First-principles data

Crystal, Symmetry, System, Theory, Remark, Result
rhombohedral Co17La2, R-3m, -, PET-OMat-S (machine-learned potential), -, mean atomic volume 13.2 Å³ per atom
cubic Ga4Mn8TiTa3, Pm-3m, on the lattice of Ta3TiMn8Al4, rMS-RPBEl, doubtful, calculated energy gap 0.00 eV